PbSiCSn (space group P3m1) was studied in rev-vdW-DF2, where its density of states within about 0.4 eV of the Fermi level equals 0.353 states/eV per atom.